DFT results

[r2SCAN on r2SCAN+rVV10 geometries] slab model of the orthorhombic Pca21 HfO2 (111) surface (free-standing, 6 cation layers), polar axis c, with 1 × (OH⁻ added on the positive face and H⁺ added on the negative face), doped with 1 Al for Hf and 1 interstitial H per 45 Å² cell, dopants in the outermost cation layer at the polarization's positive face (remark: the same calculation in r2SCAN+rVV10 missed its lab check): segregation energy from the film's middle (negative if favorable) = -1.425 eV per Al
[one-shot HSE06 on r2SCAN+rVV10 orbitals and geometries] free-standing (001) slab of monoclinic (P21/c) ZrO2 with 6 cation layers, 2×1 cell, bare, doped with 1 Al for Zr and 1 interstitial H per 54 Å² cell, dopants in the second cation layer (remark: the same calculation in r2SCAN+rVV10 missed its lab check): segregation energy from the film's middle (negative if favorable) = -0.852 eV per Al